First-principles data

* 3C-SiC (F-43m), Rh on Si's site, 3C polytype, charge -1, spin 1, about Cs symmetry, nucleus: C with 3 Si at 1.84 to 1.87 Å and 1 Rh at 2.02 Å, 2.02 Å from the atom with the most spin, the lower in isotropic coupling's size of 2 such: hybrid DFT (HSE06) (remark: the ground state is unsure) isotropic HFCC for ¹³C 1.49 MHz, b(¹³C) (where A∥ = a + 2b) 4.16 MHz, ∫(ρ↑ − ρ↓) dV over the atom's Voronoi cell 0.111 electrons, atomic s spin population ρs (PAW sphere) 0.002 electrons, p-orbital spin population in the atom's PAW sphere 0.043 electrons
* C (Fd-3m), Ag on C's site, charge 0, spin 3/2, about Td symmetry, nucleus: C with 4 C at 1.49 to 1.56 Å, 2.58 Å from the atom with the most spin, mean of 12 alike: PBEsol on HSE06 geometries isotropic HFCC for ¹³C -3.37 MHz, b(¹³C) (where A∥ = a + 2b) 0.64 MHz, ∫(ρ↑ − ρ↓) dV over the atom's Voronoi cell 0.014 electrons